Q: What does HSE give for lutecium (Lu) (space group #194) (-0.75% uniaxial strain along [11-20]) (remark: without LO-TO splitting)?
A: The highest zone-center phonon frequency is 123 cm⁻¹.

Q: What does r²SCAN give for Sr2AuAsO6 (space group #12) (+1.5% biaxial strain in the (010) plane)?
A: The hole mass (harmonic mean over directions) is 3.187 m_e, the energy relative to the unstrained cell is 3.704 meV/atom and the mean in-plane stress, positive in tension is 3.213 GPa.

Task: estimate the MS0 result for TaS2 (space group P21/c).
Answer: calculated band gap 0.0 eV

Q: What does MS-B86bl give for VMnFeGa (space group #216) (remark: doubtful: it includes the strain energy of another functional's geometry)?
A: The formation energy is -0.3 eV per atom.

Task: estimate the HSE12s+SOC result for W2Ir3Ru3 (space group #164).
Answer: volume 14 Å³ per atom

Q: What does GGA-PBEsol give for NaLaRu2O6 (space group #123)?
A: The density of states within about 0.2 eV of the Fermi level is 0.685 states/eV per atom, the spin polarisation near the Fermi level is 7.35 % and the largest spin moment on one atom is 0.217 μB.

Task: estimate the r²SCAN result for Sc2YAlN4 (space group #35).
Answer: mean electron effective mass 0.30 electron masses

Q: What does HISS+SOC give for SrPdS2O (space group #63) (remark: doubtful: it relaxed to a cell whose proportions differ from the given one's by over 8%)?
A: The volume is 19 Å³ per atom.

Task: estimate the rVV10 result for C18H12 (space group #15).
Answer: mean electron effective mass 1.29 electron masses

Q: What does GGA-PBEsol give for CrCo5 (space group #65) (remark: doubtful)?
A: The density of states within about 0.2 eV of the Fermi level is 1.341 states/eV per atom, the spin polarisation near the Fermi level is -35.82 % and the largest spin moment on one atom is 1.499 μB.

Task: estimate the r²SCAN result for C2H4FNS (space group #2).
Answer: calculated band gap 3.0 eV

Q: What does LDA give for SrZn3Ga (space group I4mm) (+0.75% biaxial strain in the (110) plane)?
A: The calculated band gap is 0.0 eV.

Task: estimate the HISS result for cesium manganese tribromide (CsMnBr3) (space group #194) (+1% biaxial strain in the (0001) plane) (remark: not the ground state).
Answer: net magnetic moment 1.0 μB per atom

Task: estimate the MACE-MPA-0 (machine-learned potential) result for Ti2Co3Al (space group #65).
Answer: volume 13 Å³ per atom

Task: estimate the PBEsol+DMFT result for Cr2ZrTi2CO4 (space group Imm2) (on the lattice of Cr2ZrTi2CN4).
Answer: largest lasting moment of a d shell in the paramagnet 2.748 μB and largest instantaneous moment of a d shell 3.194 μB

Task: estimate the PET-OMat-S (machine-learned potential) result for SrLaZn2Si2 (space group #12).
Answer: shear modulus (Hill average) 46.12 GPa, Young's modulus (Hill average) 110.8 GPa, highest zone-centre vibration of the computed cell 312.6 cm⁻¹, energy relative to the P-3m1 order 15.50 meV/atom, Poisson's ratio (Hill average) 0.201 and longitudinal speed of sound in a polycrystal 5.012 km/s

Task: estimate the r²SCAN+D3(BJ) result for oxygen (O) (space group #136).
Answer: onset of strong absorption (10 per μm) 6.559 eV, reflectance at 589 nm 2.885 %, refractive index at 589 nm 1.409, extinction coefficient at 589 nm 0.000, refractive index at 193 nm 1.910 and extinction coefficient at 193 nm 0.081
When O2 (solid) is measured, the refractive index is 1.25 (4 K).

Task: estimate the rVV10 result for alpha-ruthenium triiodide (space group #148).
Answer: density of states within about 0.2 eV of the Fermi level 1.275 states/eV per atom

Q: What does vdW-DF3-opt2 give for krypton (Kr) (space group #225)?
A: The volume is 44 Å³ per atom.

Q: What does r²SCAN give for Sc3GaAl3N7 (space group #160) (+2% uniaxial strain along [1-100])?
A: The mean transverse strain is -0.423 %.

Task: estimate the HSE result for BaBe2ZnB2O6F2 (space group #147) (at 8 GPa) (remark: doubtful).
Answer: hole mass (harmonic mean over directions) 1.967 m_e

Q: What does r²SCAN give for Nb3ZnIn2 (space group #123) (at 6 GPa)?
A: The change in volume is -3.776 %.

Task: estimate the LDA result for Zn8AlGa (space group #12) (-0.5% biaxial strain in the (001) plane).
Answer: calculated band gap 0.0 eV

Q: What does B1WC give for CoPtBr6 (space group #12) (spins alternating (010) planes)?
A: The largest spin moment on one atom is 2.553 μB.